Relaxed structures from a DFT study of a single Ru adatom at a B step (with a triangular microfacet), with Ni in every third site of its edge, of Ru(0001)

They can include metastable forms and reference structures, such as a clean host or a free molecule. Learned potentials proposed many of the starting structures, and made any amorphous part.

A clean slab (NiRu107, net moment 0.7 μB), relaxed in r2SCAN+rVV10 with the first 54 atoms held:
108
Lattice="8.0898 0 0 0 19.1606 0 0 0 24.7" pbc="T T F"
Ru 1.348 0.453 2
Ru 4.045 0.453 2
Ru 6.742 0.453 2
Ru 1.348 11.552 2.346
Ru 4.045 11.552 2.346
Ru 6.742 11.552 2.346
Ru 0 2.73 2.518
Ru 2.697 2.73 2.518
Ru 5.393 2.73 2.518
Ru 0 13.829 2.864
Ru 2.697 13.829 2.864
Ru 5.393 13.829 2.864
Ru 1.348 5.007 3.037
Ru 4.045 5.007 3.037
Ru 6.742 5.007 3.037
Ru 1.348 16.106 3.382
Ru 4.045 16.106 3.382
Ru 6.742 16.106 3.382
Ru 0 7.284 3.555
Ru 2.697 7.284 3.555
Ru 5.393 7.284 3.555
Ru 0 18.383 3.901
Ru 2.697 18.383 3.901
Ru 5.393 18.383 3.901
Ru 1.348 9.561 4.074
Ru 4.045 9.561 4.074
Ru 6.742 9.561 4.074
Ru 1.348 1.499 4.419
Ru 4.045 1.499 4.419
Ru 6.742 1.499 4.419
Ru 0 11.838 4.592
Ru 2.697 11.838 4.592
Ru 5.393 11.838 4.592
Ru 0 3.776 4.937
Ru 2.697 3.776 4.937
Ru 5.393 3.776 4.937
Ru 1.348 14.116 5.11
Ru 4.045 14.116 5.11
Ru 6.742 14.116 5.11
Ru 1.348 6.053 5.456
Ru 4.045 6.053 5.456
Ru 6.742 6.053 5.456
Ru 0 16.393 5.629
Ru 2.697 16.393 5.629
Ru 5.393 16.393 5.629
Ru 0 8.33 5.974
Ru 2.697 8.33 5.974
Ru 5.393 8.33 5.974
Ru 1.348 18.67 6.147
Ru 4.045 18.67 6.147
Ru 6.742 18.67 6.147
Ru 1.348 10.608 6.493
Ru 4.045 10.608 6.493
Ru 6.742 10.608 6.493
Ru -0.001 1.807 6.668
Ru 2.697 1.809 6.67
Ru 5.394 1.807 6.668
Ru 2.697 12.9 7.012
Ru 5.397 12.901 7.01
Ru 8.086 12.901 7.01
Ru 1.347 4.069 7.192
Ru 4.046 4.069 7.192
Ru 6.742 4.07 7.193
Ru 1.347 15.178 7.532
Ru 4.046 15.178 7.532
Ru 6.742 15.174 7.542
Ru 0 6.349 7.699
Ru 2.697 6.339 7.694
Ru 5.394 6.349 7.699
Ru 0 17.446 8.037
Ru 2.697 17.445 8.037
Ru 5.393 17.446 8.037
Ru 1.35 8.619 8.223
Ru 4.044 8.619 8.223
Ru 6.742 8.628 8.219
Ru 1.348 0.562 8.563
Ru 4.045 0.562 8.563
Ru 6.742 0.56 8.562
Ru 0.004 10.886 8.721
Ru 2.697 10.917 8.727
Ru 5.389 10.886 8.721
Ru 0 2.872 9.091
Ru 2.697 2.869 9.086
Ru 5.393 2.872 9.091
Ru 1.361 13.209 9.27
Ru 4.033 13.209 9.27
Ru 6.742 13.216 9.295
Ru 1.345 5.138 9.535
Ru 4.048 5.138 9.535
Ru 6.742 5.123 9.53
Ru 2.697 15.445 9.703
Ru 0.001 15.453 9.71
Ru 5.392 15.453 9.71
Ru 0.01 7.417 10.049
Ru 2.697 7.383 10.04
Ru 5.383 7.417 10.049
Ru 1.349 17.771 10.211
Ru 4.044 17.771 10.211
Ru 6.742 17.764 10.209
Ru 1.351 9.677 10.546
Ru 4.042 9.677 10.546
Ru 6.742 9.699 10.549
Ru 0 0.765 10.686
Ru 2.697 0.767 10.686
Ru 5.394 0.765 10.686
Ni 2.697 11.844 10.972
Ru 5.399 11.86 11.008
Ru 8.084 11.86 11.008

A clean slab (NiRu107), relaxed in PBEsol with the first 54 atoms held:
108
Lattice="8.0733 0 0 0 19.1215 0 0 0 24.6496" pbc="T T F"
Ru 1.345 0.452 1.996
Ru 4.037 0.452 1.996
Ru 6.728 0.452 1.996
Ru 1.345 11.528 2.341
Ru 4.037 11.528 2.341
Ru 6.728 11.528 2.341
Ru 0 2.725 2.513
Ru 2.691 2.725 2.513
Ru 5.382 2.725 2.513
Ru 0 13.8 2.858
Ru 2.691 13.8 2.858
Ru 5.382 13.8 2.858
Ru 1.345 4.997 3.03
Ru 4.037 4.997 3.03
Ru 6.728 4.997 3.03
Ru 1.345 16.073 3.375
Ru 4.037 16.073 3.375
Ru 6.728 16.073 3.375
Ru 0 7.269 3.548
Ru 2.691 7.269 3.548
Ru 5.382 7.269 3.548
Ru 0 18.345 3.893
Ru 2.691 18.345 3.893
Ru 5.382 18.345 3.893
Ru 1.345 9.542 4.065
Ru 4.037 9.542 4.065
Ru 6.728 9.542 4.065
Ru 1.345 1.496 4.41
Ru 4.037 1.496 4.41
Ru 6.728 1.496 4.41
Ru 0 11.814 4.582
Ru 2.691 11.814 4.582
Ru 5.382 11.814 4.582
Ru 0 3.769 4.927
Ru 2.691 3.769 4.927
Ru 5.382 3.769 4.927
Ru 1.345 14.087 5.1
Ru 4.037 14.087 5.1
Ru 6.728 14.087 5.1
Ru 1.345 6.041 5.445
Ru 4.037 6.041 5.445
Ru 6.728 6.041 5.445
Ru 0 16.359 5.617
Ru 2.691 16.359 5.617
Ru 5.382 16.359 5.617
Ru 0 8.313 5.962
Ru 2.691 8.313 5.962
Ru 5.382 8.313 5.962
Ru 1.345 18.632 6.134
Ru 4.037 18.632 6.134
Ru 6.728 18.632 6.134
Ru 1.345 10.586 6.479
Ru 4.037 10.586 6.479
Ru 6.728 10.586 6.479
Ru -0.001 1.802 6.656
Ru 2.691 1.804 6.657
Ru 5.383 1.802 6.656
Ru 2.691 12.872 6.998
Ru 5.386 12.874 6.996
Ru 8.069 12.874 6.996
Ru 1.345 4.061 7.18
Ru 4.037 4.061 7.18
Ru 6.728 4.061 7.181
Ru 1.344 15.145 7.519
Ru 4.038 15.145 7.519
Ru 6.728 15.142 7.528
Ru 0 6.334 7.684
Ru 2.691 6.325 7.679
Ru 5.383 6.334 7.684
Ru 0 17.408 8.021
Ru 2.691 17.406 8.021
Ru 5.382 17.408 8.021
Ru 1.347 8.6 8.208
Ru 4.035 8.6 8.208
Ru 6.728 8.607 8.203
Ru 1.345 0.561 8.544
Ru 4.037 0.561 8.544
Ru 6.728 0.559 8.543
Ru 0.004 10.863 8.705
Ru 2.691 10.893 8.71
Ru 5.378 10.863 8.705
Ru 0 2.863 9.076
Ru 2.691 2.86 9.073
Ru 5.383 2.863 9.076
Ru 1.357 13.179 9.254
Ru 4.025 13.179 9.254
Ru 6.728 13.186 9.277
Ru 1.343 5.127 9.519
Ru 4.04 5.127 9.519
Ru 6.728 5.114 9.514
Ru 0.001 15.422 9.694
Ru 2.691 15.415 9.687
Ru 5.381 15.422 9.694
Ru 0.009 7.399 10.03
Ru 2.691 7.368 10.023
Ru 5.373 7.399 10.03
Ru 1.346 17.729 10.189
Ru 4.036 17.729 10.189
Ru 6.728 17.724 10.188
Ru 1.349 9.654 10.526
Ru 4.033 9.654 10.526
Ru 6.728 9.671 10.53
Ru -0.001 0.758 10.662
Ru 2.691 0.76 10.662
Ru 5.383 0.758 10.662
Ni 2.691 11.813 10.955
Ru 5.393 11.829 10.989
Ru 8.063 11.829 10.989

A clean slab (NiRu107), relaxed in RPBE with the first 54 atoms held:
108
Lattice="8.2032 0 0 0 19.4292 0 0 0 25.0463" pbc="T T F"
Ru 1.367 0.46 2.028
Ru 4.102 0.46 2.028
Ru 6.836 0.46 2.028
Ru 1.367 11.714 2.379
Ru 4.102 11.714 2.379
Ru 6.836 11.714 2.379
Ru 0 2.769 2.554
Ru 2.734 2.769 2.554
Ru 5.469 2.769 2.554
Ru 0 14.023 2.904
Ru 2.734 14.023 2.904
Ru 5.469 14.023 2.904
Ru 1.367 5.077 3.079
Ru 4.102 5.077 3.079
Ru 6.836 5.077 3.079
Ru 1.367 16.331 3.43
Ru 4.102 16.331 3.43
Ru 6.836 16.331 3.43
Ru 0 7.386 3.605
Ru 2.734 7.386 3.605
Ru 5.469 7.386 3.605
Ru 0 18.64 3.955
Ru 2.734 18.64 3.955
Ru 5.469 18.64 3.955
Ru 1.367 9.695 4.131
Ru 4.102 9.695 4.131
Ru 6.836 9.695 4.131
Ru 1.367 1.52 4.481
Ru 4.102 1.52 4.481
Ru 6.836 1.52 4.481
Ru 0 12.005 4.656
Ru 2.734 12.005 4.656
Ru 5.469 12.005 4.656
Ru 0 3.829 5.007
Ru 2.734 3.829 5.007
Ru 5.469 3.829 5.007
Ru 1.367 14.313 5.182
Ru 4.102 14.313 5.182
Ru 6.836 14.313 5.182
Ru 1.367 6.138 5.532
Ru 4.102 6.138 5.532
Ru 6.836 6.138 5.532
Ru 0 16.622 5.707
Ru 2.734 16.622 5.707
Ru 5.469 16.622 5.707
Ru 0 8.447 6.058
Ru 2.734 8.447 6.058
Ru 5.469 8.447 6.058
Ru 1.367 18.931 6.233
Ru 4.102 18.931 6.233
Ru 6.836 18.931 6.233
Ru 1.367 10.756 6.584
Ru 4.102 10.756 6.584
Ru 6.836 10.756 6.584
Ru -0.001 1.831 6.76
Ru 2.734 1.833 6.761
Ru 5.47 1.831 6.76
Ru 2.734 13.079 7.108
Ru 5.473 13.082 7.106
Ru 8.199 13.082 7.106
Ru 1.367 4.127 7.293
Ru 4.102 4.127 7.293
Ru 6.836 4.127 7.294
Ru 1.366 15.391 7.638
Ru 4.103 15.391 7.638
Ru 6.836 15.387 7.647
Ru 0 6.438 7.806
Ru 2.734 6.428 7.8
Ru 5.469 6.438 7.806
Ru 0 17.69 8.148
Ru 2.734 17.688 8.148
Ru 5.469 17.69 8.148
Ru 1.369 8.739 8.339
Ru 4.1 8.739 8.339
Ru 6.836 8.746 8.334
Ru 1.367 0.571 8.685
Ru 4.102 0.571 8.685
Ru 6.836 0.569 8.684
Ru 0.004 11.038 8.845
Ru 5.465 11.038 8.845
Ru 2.734 11.071 8.852
Ru 0 2.91 9.211
Ru 2.734 2.907 9.207
Ru 5.469 2.91 9.211
Ru 1.379 13.393 9.394
Ru 4.09 13.393 9.394
Ru 6.836 13.4 9.422
Ru 1.364 5.21 9.664
Ru 4.105 5.21 9.664
Ru 6.836 5.196 9.659
Ru 0.001 15.67 9.841
Ru 2.734 15.661 9.834
Ru 5.468 15.67 9.841
Ru 0.011 7.521 10.187
Ru 2.734 7.487 10.178
Ru 5.458 7.521 10.187
Ru 1.368 18.018 10.349
Ru 4.101 18.018 10.349
Ru 6.836 18.012 10.348
Ru 1.369 9.809 10.692
Ru 4.099 9.809 10.692
Ru 6.836 9.83 10.696
Ru 0 0.766 10.836
Ru 2.734 0.768 10.836
Ru 5.469 0.766 10.836
Ni 2.734 12.012 11.145
Ru 5.486 12.021 11.165
Ru 8.186 12.021 11.165
